Within DFT (PBEsol), In-doped wurtzite GaN with In on 33.3% of cation sites ((0001) epitaxial film, +1% biaxial strain, alloy modeled by one Ga₃₂In₁₆N₄₈ SQS) (remark: not checked against measurements) is found to have a squared thickness-mode coupling factor k_t² of 3.1 %.

an isolated pair of neutral P and I atoms (lowest electronic state found) was studied in scalar-relativistic r2SCAN, where its highest occupied molecular orbital energy at a separation of 1.2 Å equals -3.74 eV, its highest occupied molecular orbital energy at a separation of 1.3 Å equals -3.84 eV, its highest occupied molecular orbital energy at a separation of 1.4 Å equals -3.96 eV, its highest occupied molecular orbital energy at a separation of 1.5 Å equals -4.12 eV, its highest occupied molecular orbital energy at a separation of 1.6 Å equals -4.31 eV and its highest occupied molecular orbital energy at a separation of 1.8 Å equals -4.72 eV.

A missing carbon atom (V_C) in 4H-SiC (most stable geometry for each charge state) was studied in hybrid DFT (HSE06) (remark: not checked against measurements), where its ΔE_f (q = 0) at a hydrostatic volume change ΔV/V_0 = -1.5% equals -52 meV, its ΔE_f (q = 0) at a hydrostatic volume change ΔV/V_0 = +1.5% equals 40 meV, its formation energy at -2% (001) biaxial strain relative to the unstrained crystal, q = 0 equals -243 meV, its formation energy at +2% (001) biaxial strain relative to the unstrained crystal, q = 0 equals 55 meV, its strain-induced shift in formation energy for the lowest-energy defect orientation, uniaxial stress along [100], -1% strain, q = 0 equals -158 meV and its strain-induced shift in formation energy for the lowest-energy defect orientation, uniaxial stress along [100], +1% strain, q = 0 equals -40 meV.

Within PBE0-D3(BJ)//ωB97X-D3(BJ), the gas-phase dissociative electron attachment e⁻ + Mo(O)Me → MoO + CH3⁻ (remark: not checked against measurements) is found to have a thermochemical threshold at 0 K of 2.87 eV.